* BiSbTe3 (P2/m), antimony-site strontium, atomically ordered alloy: r2SCAN+rVV10 Sr–Te nearest-neighbour bond length for charge -1 3.22 angstrom, off-center distance of the Sr dopant, charge state -1 0.03 angstrom